{"formula": "BaHfP₂O₈", "sg": "C2/m, #12", "case": "+0.75% uniaxial deformation along [001]", "xc": "GLLB-SC", "calculated energy band gap [eV]": 8.4}
{"formula": "ordered In₀.₈Al₀.₂Sb", "sg": "I-4m2, #119", "xc": "PET-OMAD-S (machine-learned potential)", "c44 [GPa]": 28.28, "VRH Poisson's ratio": 0.291, "Vickers hardness predicted by an empirical model [GPa]": 3.164, "v_L (polycrystal) [km/s]": 3.618, "speed of sound (shear waves, polycrystal) [km/s]": 1.962, "θ_D from elastic constants [K]": 202.4}
{"formula": "Sc₂GeSe₄", "sg": "C2/m, #12", "xc": "LDA", "lowest optical phonon frequency at Γ (imaginary shown as negative) [cm⁻¹]": 68.03}
{"formula": "Sr₉P₅N", "sg": "Cm, #8", "xc": "PBE0", "remark": "doubtful: the cell and its end members may not have kept one structure", "E_mix (ref. Sr₃N₂ and Sr₃P₂, both C2/m) [meV per atom]": 45.73}
{"formula": "ordered PtS₁.₅Te₀.₅", "sg": "P3m1, #156", "xc": "LDA", "near-Fermi-level density of states (DOS, window half-width ≈ 0.2 eV) [states/eV per atom]": 0.224}
{"formula": "ZrTaFe₂", "sg": "P4/mmm, #123", "xc": "rSCAN", "magnetic moment per atom [μ_B/atom]": 0.3}
{"formula": "Ge₃Pb₃C₂", "sg": "R3m, #160", "xc": "LDA", "calculated energy band gap [eV]": 0.0}
{"formula": "LaSi₂NbO₈", "sg": "I-4m2, #119", "xc": "PET-OMat-S (machine-learned potential)", "remark": "without LO-TO splitting", "top zone-centre optical mode [cm⁻¹]": 1004}
{"formula": "BeHgGeS₄", "sg": "I-4, #82", "xc": "v2-sregTM", "conduction-band effective mass [m₀]": 0.22}
{"formula": "wurtzite gallium(III) arsenide", "case": "under biaxial strain of +3% in the (11-20) plane", "xc": "PBEsol", "strain energy E_s [meV per atom]": 18.23, "mean in-plane stress σ_∥ (positive = tensile) [GPa]": 4.061}
{"formula": "MnIr₂Ga", "sg": "P4/mmm, #123", "xc": "PBEsol+SOC", "near-Fermi-level density of states (DOS, window half-width ≈ 0.2 eV) [states/eV per atom]": 0.464, "maximum spin magnetic moment on a single atom [Bohr magnetons]": 3.373, "max. abs. orbital moment on a single atom [Bohr magnetons]": 0.094}
{"formula": "ordered Hf₀.₅Zr₀.₅NbSi", "sg": "I4mm, #107", "xc": "PET-MAD-S 1.6 (machine-learned potential)", "lowest optical phonon frequency at Γ (imaginary shown as negative) [cm⁻¹]": 108.7}
{"formula": "Cu₂CdSiTe₃S", "sg": "Cm, #8", "xc": "PBEsol", "mean atomic volume [A^3/atom]": 25}
{"formula": "Ca₂ZnNiRu", "sg": "Cm, #8", "xc": "PBEsol", "near-Fermi-level density of states (DOS, window half-width ≈ 0.4 eV) [states/eV per atom]": 0.692, "spin polarisation near the Fermi level [%]": -8.02, "maximum zone-centre phonon frequency ω_max of the modelled cell [cm⁻¹]": 236.6, "maximum spin magnetic moment on a single atom [Bohr magnetons]": 0.283, "E_mix (ref. Ca₂ZnNi₂ and Ca₂ZnRu₂, both Immm) [meV per atom]": 45}
{"formula": "K₂AlF₆", "sg": "P-3m1, #164", "xc": "r2SCAN", "bulk modulus K [GPa]": 37}
{"formula": "CaCdF₂Cl₂", "sg": "P2/m, #10", "xc": "SevenNet-0+D3(BJ) (machine-learned potential)", "mean atomic volume [A^3/atom]": 20}